Compound; Space group; System; Functional; Remark; Result
kesterite Cu2GeS4Zn; -; ε_biax = +3% in the (110) plane; HSE06; -; lowest zone-center optical phonon frequency (negative if imaginary) 67.78 1/cm
PdRuZr4; P4/mmm; -; r²SCAN; -; lowest zone-center optical phonon frequency (negative if imaginary) 72.30 1/cm
BaAl2AgSi; I4mm; -; PBEsol; -; "lowest zone-center optical phonon frequency (negative if imaginary) 103.2 1/cm; phonon resistivity ρ_ph perpendicular to c at T = 300 K 17.53 μΩ cm; phonon resistivity ρ_ph parallel to c at T = 300 K 121.4 μΩ cm; e-ph coupling constant 0.270; electronic mean free path at T = 300 K 11.49 nm"
Al3As2Sb; I-4m2; pressure: 6 GPa; PBEsol; -; "lowest zone-center optical phonon frequency (negative if imaginary) 54.04 1/cm; orientation-averaged phonon thermal conductivity at 300 K 21.39 W/m-K; in-plane (⊥ c) lattice thermal conductivity at 300 K 24.59 W/m-K; isotopically pure lattice thermal conductivity κ_pure at 300 K, averaged over x, y and z 21.56 W/m-K"
Cd4Co; I4/m; ε_biax = +0.75% in the (001) plane; PET-OMat-S (machine-learned potential); -; lowest zone-center optical phonon frequency (negative if imaginary) 41.72 1/cm
Ni3Sn4; C2/m; pressure: 10 GPa; r²SCAN; -; lowest zone-center optical phonon frequency (negative if imaginary) 106.6 1/cm
ordered Ga0.8Al0.2N; I-4m2; pressure: 4 GPa; PBEsol; -; "lowest zone-center optical phonon frequency (negative if imaginary) 131.2 1/cm; orientation-averaged phonon thermal conductivity at 300 K 119.2 W/m-K; in-plane (⊥ c) lattice thermal conductivity at 300 K 137.4 W/m-K; isotopically pure lattice thermal conductivity κ_pure at 300 K, averaged over x, y and z 134.4 W/m-K"
TiAlH6; R-3; -; r²SCAN; doubtful: it relaxed to a cell whose proportions differ from the given one's by over 8%; lowest zone-center optical phonon frequency (negative if imaginary) -263.0 1/cm
BeTe3Zn2; P3m1; pressure: 1 GPa; HISS; -; lowest zone-center optical phonon frequency (negative if imaginary) 43.16 1/cm
PdRhVW; Pmmm; -; MACE-MPA-0 (machine-learned potential); -; lowest zone-center optical phonon frequency (negative if imaginary) 98.83 1/cm
AlCsSe2; C2/c; -; PET-OMAD-S (machine-learned potential); -; lowest zone-center optical phonon frequency (negative if imaginary) 32.62 1/cm
HgTe; F-43m; under biaxial strain of +2.4% in the (001) plane, other dimensions fixed; SOGGA; -; lowest zone-center optical phonon frequency (negative if imaginary) 99.37 1/cm
Cu2ZnHfS4; I-42m; -; PBEsol; -; lowest zone-center optical phonon frequency (negative if imaginary) 60.15 1/cm
ordered Ta0.75Nb0.25; Cmcm; -; PBEsol; -; "lowest zone-center optical phonon frequency (negative if imaginary) 86.88 1/cm; e-ph coupling constant 1.014; electronic mean free path at T = 300 K 2.987 nm"
Sr2HgI4; R-3m; on the lattice of Ca2HgI4; r2SCAN+rVV10; -; lowest zone-center optical phonon frequency (negative if imaginary) 20.74 1/cm
Ru7Pd; Im-3m; -; PET-OMat-S (machine-learned potential); -; lowest zone-center optical phonon frequency (negative if imaginary) -240.4 1/cm